{"formula": "F6PdTa", "sg": "C2/m, #12", "xc": "r2SCAN+rVV10", "formation energy [eV per atom]": -2.79}
{"formula": "Mn3Sn(PO4)6", "sg": "P1", "xc": "r2SCAN+U shifted to the HSE06 gap", "refractive index at 589 nm (at 56° from b)": 1.46, "refractive index at 589 nm (at 25° from c)": 2.27, "refractive index at 589 nm (at 17° from a)": 2.51}
{"formula": "RuSc2Y", "sg": "Cmcm, #63", "xc": "r2SCAN", "formation energy [eV per atom]": -0.32}
{"formula": "La2Ni2In", "sg": "Cmmm", "xc": "r2SCAN", "electrons per atom (filled shells, La 5d)": 2.3, "band centre from the Fermi level (filled shells, La 5d) [eV]": -2.15, "electrons per atom (filled shells, La 4f)": 0.2, "band centre from the Fermi level (filled shells, La 4f) [eV]": -1.50, "electrons per atom (filled shells, Ni 3d)": 8.9, "band centre from the Fermi level (filled shells, Ni 3d) [eV]": -1.80}
{"formula": "CaFeMg14O16", "sg": "P4/mmm, #123", "xc": "r2SCAN+U", "formation energy [eV per atom]": -2.92}
{"formula": "AgPd2Se4", "sg": "Fd-3m, #227", "xc": "r2SCAN", "formation energy [eV per atom]": -0.27}
{"formula": "Ir2Mg2RhSnY3", "sg": "Amm2, #38", "xc": "r2SCAN", "field gradient Vzz (Sn) [×10²¹ V/m²]": 2.39, "field gradient's asymmetry (Sn)": 0.92}
{"formula": "graftonite ferrous orthophosphate", "xc": "r2SCAN+U", "bulk over shear modulus": 2.51, "longitudinal sound speed [km/s]": 5.89, "transverse sound speed [km/s]": 3.01, "mean sound speed [km/s]": 3.37, "Debye temperature [K]": 443, "minimum lattice thermal conductivity [W/(m K)]": 1.3}
{"formula": "Ca2In3PaTe6", "sg": "C2/m, #12", "xc": "r2SCAN+rVV10", "formation energy [eV per atom]": -0.99}
{"formula": "CoCr4V5", "sg": "P4/mmm, #123", "xc": "r2SCAN", "states at the Fermi level [per eV per atom]": 0.81}
{"formula": "AgF6InK", "sg": "C2, #5", "xc": "r2SCAN", "formation energy [eV per atom]": -2.35}
{"formula": "As4Ba3P2Sr3", "sg": "P-62m, #189", "xc": "r2SCAN+rVV10 shifted to the HSE06 gap", "refractive index at 589 nm (across c)": 2.91, "refractive index at 589 nm (along c)": 4.00}
{"formula": "GaGe3Rh4Y2", "sg": "P-4m2, #115", "xc": "r2SCAN", "unscreened plasma energy of free electrons [eV]": 4.11, "least unscreened plasma energy over polarisations [eV]": 2.91, "lowest plasmon [eV]": 17.51, "plasmonic quality −ε1/ε2 at 633 nm": 0.09, "sunlight absorbed by an opaque piece [%]": 41, "daylight through a 10 nm film [%]": 30}
{"formula": "SbAs2P", "sg": "R3m", "xc": "r2SCAN+rVV10", "resistivity times mean free path along worst axis [×10⁻¹⁶ Ω m²]": 81.4}
{"formula": "KTl(HF2)2", "sg": "I422", "xc": "r2SCAN", "electron mass (in the ab plane) [m_e]": 1.1, "electron mass (along c) [m_e]": 0.84}
{"formula": "In3La2Ni2", "sg": "C2/m, #12", "xc": "r2SCAN", "formation energy [eV per atom]": -0.46}
{"formula": "HfNbV4", "sg": "F-43m, #216", "xc": "r2SCAN", "net magnetic moment [μB per atom]": 0.30}
{"formula": "AuScZn11", "sg": "C2/m, #12", "xc": "r2SCAN", "states at the Fermi level per eV per atom of its element (Sc 3d)": 0.98, "states at the Fermi level per eV per atom of its element (Au 5d)": 0.064, "states at the Fermi level per eV per atom of its element (Zn 3d)": 0.006}
{"formula": "Ca3Pd2Sr4", "sg": "C2/m, #12", "xc": "r2SCAN", "elastic constant (C11) [GPa]": 31.9, "elastic constant (C12) [GPa]": 15.3, "elastic constant (C13) [GPa]": 14.0, "elastic constant (C22) [GPa]": 40.8, "elastic constant (C23) [GPa]": 15.0, "elastic constant (C33) [GPa]": 26.4}
{"formula": "Fe9HfTa2", "sg": "R-3m, #166", "xc": "r2SCAN", "sizes of spin moments (with spin-orbit coupling, Hf) [μB]": 0.40, "sizes of spin moments (with spin-orbit coupling, Ta) [μB]": 0.57, "net spin moment (with spin-orbit coupling) [μB per formula unit]": 18.43}
{"formula": "CaNi", "sg": "R-3m, #166", "xc": "r2SCAN+rVV10", "states at the Fermi level [per eV per atom]": 0.67}
{"formula": "Br5MoORb2", "sg": "I4mm, #107", "xc": "HSE06", "sizes of the largest moments within atomic spheres (Mo) [μB]": 0.40}
{"formula": "InSiY4", "sg": "P21/m, #11", "xc": "r2SCAN", "electrons outside the atoms per formula unit": 0.24}
{"formula": "Ti3InO", "sg": "Imma", "xc": "r2SCAN", "electrons per atom (filled shells, Ti 3d)": 2.8, "band centre from the Fermi level (filled shells, Ti 3d) [eV]": -1.80, "electrons per atom (filled shells, In 5s)": 1.2, "band centre from the Fermi level (filled shells, In 5s) [eV]": -6.41, "electrons per atom (filled shells, In 5p)": 2.6, "band centre from the Fermi level (filled shells, In 5p) [eV]": -2.73}
{"formula": "O6RaRe2", "sg": "Cmmm, #65", "xc": "HSE06", "theoretical band gap [eV]": 0.00}
{"formula": "C13H13N3OS", "sg": "P21, #4", "xc": "r2SCAN+rVV10", "formation energy [eV per atom]": -0.07}
{"formula": "SrCaBiCmO6", "sg": "P-1, #2", "xc": "r2SCAN", "mean Bader basin volume (Sr) [Å³]": 16.5, "mean Bader basin volume (Ca) [Å³]": 12.7, "mean Bader basin volume (Bi) [Å³]": 12.7, "mean Bader basin volume (Cm) [Å³]": 16.9, "mean Bader basin volume (O) [Å³]": 15.0}
{"formula": "Ba2AgGaS4", "sg": "P21/c", "xc": "r2SCAN+rVV10", "field gradient Vzz (Ag) [×10²¹ V/m²]": -8.91, "field gradient's asymmetry (Ag)": 0.52, "field gradient Vzz (Ga) [×10²¹ V/m²]": 1.97, "field gradient's asymmetry (Ga)": 0.76, "quadrupole coupling size (Ga) [MHz]": 8.13, "highest NQR line (Ga) [MHz]": 4.44}
{"formula": "Ga2Mg2Pt", "sg": "C2/m, #12", "xc": "r2SCAN", "elastic constant (C46) [GPa]": 5.5}
{"formula": "CuIn3Pd12", "sg": "P4/mmm, #123", "xc": "r2SCAN", "electrons per atom (filled shells, In 5p)": 1.9, "band centre from the Fermi level (filled shells, In 5p) [eV]": -3.67}
{"formula": "Cl6HoNa3", "sg": "P21/c, #14", "xc": "r2SCAN+rVV10 shifted to the HSE06 gap", "refractive index at long wavelengths": 1.68, "electronic permittivity": 2.81, "refractive index at 589 nm": 1.70, "birefringence at long wavelengths": 0.007, "birefringence at 589 nm": 0.008, "Abbe number": 44}
{"formula": "La3Rh8Sn", "sg": "R3m, #160", "case": "119Sn Mössbauer spectrum", "xc": "r2SCAN", "isomer shift against CaSnO3 or SnO2 (Sn) [mm/s]": 2.29, "quadrupole splitting (Sn) [mm/s]": 0.17, "field gradient Vzz (Sn) [×10²¹ V/m²]": -2.02, "field gradient's asymmetry (Sn)": 0.00}